Calculated properties

crystal  symmetry  functional  calculated electronic band gap [eV]
sodium strontium tantalum oxide (Na₃Sr₂TaO₆)  C2/m, #12  HSE  5.3